Sc4SbTe4 (C2/m), -1% axial strain in the [001] direction by LDA -> electronic density of states near the Fermi level (within about 0.2 eV) 0.316 states/eV per atom, E_strained − E_unstrained 0.547 meV atom⁻¹, uniaxial stress (tension positive) -0.699 GPa
Co3Ni (Pm-3m) by r2SCAN -> electronic density of states near the Fermi level (within about 0.2 eV) 0.756 states/eV per atom, Fermi-surface average of vF 3.805 10⁵ m/s, spin polarization P close to the Fermi level -66.69 %, maximum spin magnetic moment on a single atom 1.966 μ_B
NiPtSb2 (P-3m1) by HSE06 -> electronic density of states near the Fermi level (within about 0.2 eV) 0.362 states/eV per atom, Fermi-surface average of vF 8.466 10⁵ m/s, G_Hill 46.47 GPa, Young's modulus E in the Hill approximation 124.8 GPa, elastic constant C11 189.9 GPa, elastic constant C12 113.3 GPa
ZrNi2Si2 (I4/mmm), at p = 10 GPa by r2SCAN-L -> electronic density of states near the Fermi level (within about 0.2 eV) 0.581 states/eV per atom
L12 NbIr3, +1% axial strain in the [110] direction by r2SCAN -> electronic density of states near the Fermi level (within about 0.2 eV) 0.349 states/eV per atom, Fermi-surface average of vF 6.524 10⁵ m/s, E_strained − E_unstrained 2.551 meV atom⁻¹, uniaxial stress (tension positive) 5.424 GPa
Li2IrIn (F-43m) by rSCAN -> electronic density of states near the Fermi level (within about 0.2 eV) 0.301 states/eV per atom, Fermi-surface average of vF 8.290 10⁵ m/s
Ni2Si3 (P63/mmc) by r2SCAN -> electronic density of states near the Fermi level (within about 0.2 eV) 0.266 states/eV per atom
Zr4RuRh (P4/mmm) by PBEsol+SOC -> electronic density of states near the Fermi level (within about 0.2 eV) 0.823 states/eV per atom